First-principles data

At the OFR2 level, Ag2BiSbO2S2 (Imma) (remark: doubtful: it includes the strain energy of another functional's geometry) shows a formation energy of -0.7 eV/atom. According to r2SCAN, the (100) surface of Cu2HfS3 (P21/m) (6.0 Å film) has a calculated smallest direct gap of 0.947 eV. At the r2SCAN level, AuGaPd2Sc4(10-10) surface (R-3m) (t_film = 5.4 Å) shows a surface energy of 1.4 J/m2. According to TM, a Cl-for-O substitution in AsOY (Cm) (site fraction 1/10) has a density of states within about 0.4 eV of the Fermi level of 0.153 states/eV per atom. At the LDA level, Pt substituting for Pd in a sheet of FePd2O6 (1 in 8) shows a density of states within about 0.4 eV of the Fermi level of 0.420 states/eV per atom, a spin polarisation near the Fermi level of -92.03 %, a net spin moment of the cell of 8.003 μB and a largest spin moment on one atom of 1.801 μB. According to HISS, Cl6KLiPd(11-20) surface (P312) (t_film = 6.3 Å) has an electron affinity of 4.9 eV. According to r2SCAN, Al6AsNSb4 (C2) has a lattice constant a of 5.783 Å, a lattice constant b of 17.16 Å, a lattice constant c of 5.794 Å and a β of the conventional cell of 90.04 °. At the r2SCAN level, a neutral In vacancy (site 2 of 3) in In3S6Sc (P21/m) (40-site supercell) shows a largest spin moment on one atom of 0.367 μB.